F-terminated α-Al2O3(0001) (10.2 F/nm²), reaction Al* + F* + HBr(g) → AlBr* + HF(g) at a top Al atom (originally bonded to 3 F and 3 O), in a rebuilt form of the surface, 1.37 nm² cell; RPBE//r2SCAN+rVV10 (remark: not checked against measurements; the surface has many rebuilt forms, and lower ones may exist); reaction energy of the ligand's uptake 0.04 eV
bare rutile SnO2(110), reaction Sn(Me2amd)2* + H(Me2amd)(g) → Sn(Me2amd)3* + H* (on O) (Me2amd = N,N'-dimethylacetamidinate) at a top Sn atom (originally bonded to 5 O), 1.29 nm² cell; rev-vdW-DF2//r2SCAN+rVV10 (remark: not checked against measurements; a state may be metastable; sensitive to the slab's thickness); reaction energy of the ligand's uptake 0.07 eV
Ni(111) with an adatom, reaction Ni(tfac)* + Htfac(g) → Ni(tfac)2* + 0.5 H2(g) (tfac = trifluoroacetylacetonate) at the added Ni atom (originally bonded to 3 Ni), 1.30 nm² cell; RPBE//r2SCAN+rVV10 (remark: not checked against measurements; crowded by its periodic images); reaction energy of the ligand's uptake 1.04 eV
YF3(010) surface, reaction Y(Me2amd)2* + F* + H(Me2amd)(g) → Y(Me2amd)3* + HF(g) (Me2amd = N,N'-dimethylacetamidinate) at a top Y atom (originally bonded to 8 F), 1.66 nm² cell; rev-vdW-DF2//r2SCAN+rVV10 (remark: not checked against measurements; a state may be metastable); reaction energy of the ligand's uptake 2.24 eV
HfF4(100) with an extra HfF4 formula unit, reaction Hf* + F* + Ga(NMe2)3(g) → Hf(NMe2)* + GaF(NMe2)2(g) at the added Hf atom (originally bonded to 6 F), 1.52 nm² cell; rev-vdW-DF2//r2SCAN+rVV10 (remark: not checked against measurements); reaction energy of the ligand's uptake 0.07 eV
β-PbF2 (111) surface, reaction Pb* + PMe3(g) → Pb(PMe3)* at a top Pb atom (originally bonded to 7 F), 1.35 nm² cell; RPBE//r2SCAN+rVV10 (remark: not checked against measurements); reaction energy of the ligand's uptake -0.16 eV
LaCl3(10-10), reaction La(NMe2)2* + Cl* + HNMe2(g) → La(NMe2)3* + HCl(g) at a top La atom (originally bonded to 8 Cl), 1.96 nm² cell; ωB97M-V//r2SCAN+rVV10 (remark: not checked against measurements; a state may be metastable); reaction energy of the ligand's uptake 2.18 eV
clean (-111)-oriented slab of monoclinic ZrO2, reaction Zr(OCH3)3* + CH3OH(g) → Zr(OCH3)4* + H* (on O) at a top Zr atom (originally bonded to 6 O), 1.33 nm² cell; rev-vdW-DF2//r2SCAN+rVV10 (remark: not checked against measurements; a state may be metastable); reaction energy of the ligand's uptake -0.73 eV
(11-20)-oriented α-AlF3, reaction Al* + F* + SiI4(g) → AlI* + SiFI3(g) at a top Al atom (originally bonded to 5 F), 1.39 nm² cell; ωB97M-V//r2SCAN+rVV10 (remark: not checked against measurements); reaction energy of the ligand's uptake -0.27 eV
5-coordinated surface site of ScF3 (100), reaction Sc(CH3CN)* + CH3CN(g) → Sc(CH3CN)2* at a top Sc atom (originally bonded to 5 F), 1.62 nm² cell; r2SCAN+rVV10 (remark: not checked against measurements; a state may be metastable; includes a rearrangement of the surface); reaction energy of the ligand's uptake -0.49 eV
HfO2(-111) (monoclinic, chlorinated surface, 9.2 Cl/nm²), reaction Hf(SCH3)3* + Cl* + CH3SH(g) → Hf(SCH3)4* + HCl(g) at a top Hf atom (originally bonded to 4 O and 3 Cl), 1.31 nm² cell; r2SCAN+rVV10 (remark: not checked against measurements; includes the strain of a crowded layer; may include a rearrangement of the surface); reaction energy of the ligand's uptake 0.65 eV
β-ZrF4 (100) surface, reaction Zr(tfac)2* + F* + Htfac(g) → Zr(tfac)3* + HF(g) (tfac = trifluoroacetylacetonate) at a top Zr atom (originally bonded to 6 F), 1.54 nm² cell; HSE06-D3(BJ)//r2SCAN+rVV10 (remark: not checked against measurements; a state may be metastable; crowded by its periodic images); reaction energy of the ligand's uptake 0.29 eV
CdF2(111), reaction Cd* + TMEDA(g) → Cd(TMEDA)* (TMEDA = tetramethylethylenediamine) at a top Cd atom (originally bonded to 7 F), 1.50 nm² cell; HSE06-D3(BJ)//r2SCAN+rVV10 (remark: not checked against measurements); reaction energy of the ligand's uptake -1.38 eV
GaF3(01-12) at its fivefold site, reaction Ga* + pyridine(g) → Ga(py)* (py = pyridine) at a top Ga atom (originally bonded to 5 F), 2.01 nm² cell; r2SCAN+rVV10 (remark: not checked against measurements); reaction energy of the ligand's uptake -2.30 eV
glassy ZrF4, reaction Zr* + F* + H2(g) → ZrH* + HF(g) at a top Zr atom (originally bonded to 6 F), 1.39 nm² cell; HSE06-D3(BJ)//r2SCAN+rVV10 (remark: not checked against measurements; one site of one small amorphous model); reaction energy of the ligand's uptake 1.76 eV
SnF4(001) surface, reaction Sn(SCH3)* + F* + CH3SH(g) → Sn(SCH3)2* + HF(g) at a top Sn atom (originally bonded to 6 F), 1.65 nm² cell; r2SCAN+rVV10 (remark: not checked against measurements; a state may be metastable); reaction energy of the ligand's uptake 0.28 eV